{"formula": "trigonal Ga3NPSb", "sg": "#156", "case": "[0001], [11-20] shear strain component = +2.25%", "xc": "HSE06", "calculated band gap [eV]": 0.0}
{"formula": "orthorhombic NbW2VC4", "sg": "#35", "xc": "HSE12s+SOC", "density of states within about 0.2 eV of the Fermi level [states/eV per atom]": 0.467}
{"formula": "tetragonal Au4In2Sn3BiSb2", "sg": "#121", "xc": "LDA", "energy of formation [eV per atom]": 0.0}
{"formula": "cubic Ta4CO3", "sg": "#221", "xc": "SevenNet-0 (machine-learned potential)", "remark": "doubtful: the cell and its end members may not have kept one structure", "energy of mixing from TaC and TaO in the Fm-3m structure [meV/atom]": -53.78}
{"formula": "orthorhombic Li2CdGeS2Te2", "sg": "#42", "xc": "r2SCAN", "lowest optical phonon at the zone centre (negative if imaginary) [cm⁻¹]": 46.34}
{"formula": "rhombohedral Sb3Ga2N4As", "sg": "#160", "xc": "HSE06", "density of states within about 0.2 eV of the Fermi level [states/eV per atom]": 0.217}
{"formula": "tetragonal BaMnAs", "sg": "#129", "case": "lattice fixed to that of BaMnP", "xc": "PBEsol+SOC", "density of states within about 0.2 eV of the Fermi level [states/eV per atom]": 0.636, "largest spin moment on one atom [μB]": 1.873, "largest orbital moment on one atom, in size [μB]": 0.024}
{"formula": "triclinic AsPO2F2", "sg": "#1", "xc": "HSE06+D3(BJ)", "remark": "doubtful: the cell and its end members may not have kept one structure", "energy of mixing from AsOF and POF in the Cc structure [meV/atom]": -19.57}